InTe, sheet, two layers, turned 180°, Te over a hollow by PBE+D3 -> E_vac − E_CBM 4.03 eV
TaNbVC2 in R3m, rhombohedral by DFT (PBE) -> near-Fermi-level density of states (DOS, window half-width ≈ 0.4 eV) 0.425 states/eV per atom